DFT results

| Compound | Symmetry | Functional | Result |
|---|---|---|---|
| Ba2ZnSn | P2_1/m | r2SCAN meta-GGA | E_form -0.54 eV atom⁻¹ |
| K2YSbSe4 | P2/m | r²SCAN+rVV10 | valence-band separation Ev1 − Ev2 0.70 eV |
| FeCo3Ga2 | P4/mmm | r2SCAN meta-GGA | 4p orbital population per Ga atom (occupied states) 2.5; EF-referenced center of mass of the occupied Ga 4p partial DOS -4.52 eV |
| SrAg8In4 | I4/mmm | r2SCAN meta-GGA | electronic density of states at the Fermi level N(EF) 0.32 per eV per atom |
| VMnFe6 | Pm-3 | r2SCAN meta-GGA | shear modulus μ 94.4 GPa; Young's modulus E 233 GPa; Poisson's ratio (μ) 0.23; ρ 7.49 g/cm^3; bulk modulus B 145 GPa; universal anisotropy index (5G_V/GR + KV/KR − 6) 1.0 |
| Mg4Ir3Zn | I4/mmm | r2SCAN meta-GGA | E_form -0.33 eV atom⁻¹ |
| BaSc2Pt2 | I4/mmm | r2SCAN meta-GGA | average Ba Bader charge 1.19 e; average Sc Bader charge 1.49 e; average Pt Bader charge -2.08 e |
| SrMgSn(PO4)2 | P-1 | r2SCAN meta-GGA | shear modulus μ 23.2 GPa; Young's modulus E 57.3 GPa; Poisson's ratio (μ) 0.23; ρ 3.67 g/cm^3; bulk modulus B 29.4 GPa; universal anisotropy index (5G_V/GR + KV/KR − 6) 2.0 |
| C6H18N4O4 | P2_1/c | r²SCAN+rVV10 | effective electron mass at 2° to the a direction 1.1 m0; b-axis electron effective mass 1.8 m0; electron effective mass me* at 2° from the (001) normal 2.6 m0 |
| BaPdInGe2 | I4mm | r2SCAN meta-GGA | nearest-neighbour bond length d(Pd–Ge) 2.55 angstrom; nearest-neighbour bond length d(Pd–In) 2.75 angstrom; nearest-neighbour bond length d(Ba–Ge) 3.50 angstrom |
| Y2Mg2Ru | I4/mmm | r2SCAN meta-GGA | shear modulus μ 31.4 GPa; Young's modulus E 79.2 GPa; Poisson's ratio (μ) 0.26; ρ 4.56 g/cm^3; bulk modulus B 51.5 GPa; universal anisotropy index (5G_V/GR + KV/KR − 6) 1.3 |
| Eu5Bi3 | P6_3/mcm | r²SCAN+rVV10 | Eu 5d PDOS at EF (states/eV/Eu atom) 0.13; Eu 4f PDOS at EF (states/eV/Eu atom) 0.29; Bi 6s PDOS at EF (states/eV/Bi atom) 0.002; Bi 6p PDOS at EF (states/eV/Bi atom) 0.043 |